DFT results

CdFeNiO$_{4}$ (No. 63) / PBE+U / formation enthalpy: -1.21 eV atom⁻¹